Simulation summary

titanium(IV) oxide(B) (C2/m), (001) face, thickness t = 19.0 Å by DFT-HSE06 => theoretical electronic band gap 3.96 eV; vs expt.: TiO2 (TiO2 (B), C2/m): band gap 3.0 eV (n-type)
GaNbS2Se2 (Pm), sheet, 1 layer by DFT-r2SCAN => workfunction 5.66 eV
monoclinic Na2CO3 (disodium carbonate) (C2/m), B incorporated on the C sublattice, 1/8 substitution by PET-OMat-S+D3(BJ) (machine-learned potential) => substitutional energy -0.91 eV
ZnO (zinc monoxide), (10-10) face, thickness t = 8.5 Å by Tersoff (force field) => surface energy γ 0.59 J m⁻²
cubic CoSbS (cobalt sulfoantimonide) (P213), neutral Sb vacancy, 24-site supercell, all Δμ = 0 relative to the elemental phases by DFT-r2SCAN (remark: doubtful) => ΔE_f 2.60 eV
Cd2STe (P-4m2), As substituting for Te, 1 in 8 by DFT-PBE => theoretical width of the largest electronic gap close to E_F 0.360 eV, theoretical energy of the lowest unoccupied state relative to the highest occupied state 0.000 eV
alpha-HAlO2(110) slab, thickness t = 5.5 Å by DFT-PBEsol (remark: doubtful: it includes the strain energy of another functional's geometry) => surface energy γ 1.43 J m⁻²; vs expt.: HAlO2 (boehmite, Cmcm): mean surface energy 0.5 J/m² (surface enthalpy)
monoclinic ordered Hg0.5Zn0.5S (Cm), neutral S vacancy (next to 3 Hg and 1 Zn), +0.5% biaxial strain in the (10-10) plane of the ordered structure, 32-atom supercell by PBE0@PBE => theoretical width of the largest electronic gap close to E_F 3.041 eV, theoretical energy of the lowest unoccupied state relative to the highest occupied state 3.041 eV
hexagonal ordered W0.5Mo0.5Te2 (P-6m2), Ta incorporated on the Mo sublattice, 1/4 substitution by rev-vdW-DF2 => lattice parameter a 3.559 angstrom, lattice parameter c 13.93 angstrom, avg. dopant–NN distance (6 neighbors) 2.768 angstrom, volume change per atom 0.210 %
Ag2GaAlO4 (P-3m1), (11-20) surface, 4.5 Å film by DFT-PBE => VBM depth below vacuum 5.41 eV
monoclinic ordered Ge0.75Si0.25O2 (C2/m), Ga incorporated on the Si sublattice, 1/4 substitution by DFT-PBE => theoretical width of the largest electronic gap close to E_F 2.218 eV, theoretical energy of the lowest unoccupied state relative to the highest occupied state 0.000 eV
β-Si3N4 (P63/m), neutral Si vacancy, 28-atom cell by DFT-PBE => theoretical width of the largest electronic gap close to E_F 3.356 eV, theoretical energy of the lowest unoccupied state relative to the highest occupied state 0.000 eV; vs expt.: undoped Si3N4 (amorphous): band gap 5.0 eV (298 K)
MgGeN2 (P3m1), (11-20) surface, 9.6 Å film by LAK => VBM depth below vacuum 5.09 eV
orthorhombic ordered GaP0.4As0.6(100) slab (Imm2), thickness t = 3.9 Å by DFT-r2SCAN => mean nearest-neighbour (NN) spacing 2.326 angstrom, film thickness (nucleus to nucleus) 2.739 angstrom, min. internuclear distance 2.281 angstrom
monoclinic ordered In0.6Ga0.4P0.6As0.4 (Cm) by GFN1-xTB (tight binding) => volume 25.0 Å³ per atom
kalsilite (KAlSiO4) (P63), neutral Al interstitial, 42-atom cell by DFT-PBEsol => theoretical width of the largest electronic gap close to E_F 2.514 eV, theoretical energy of the lowest unoccupied state relative to the highest occupied state 1.019 eV